r²SCAN+U gives cubic spinel cadmium chromite an asymmetry parameter η of the O EFG tensor of 0.00, an O NQCC (absolute value) of 0.338 MHz and a highest pure quadrupole resonance frequency of oxygen of 0.101 MHz.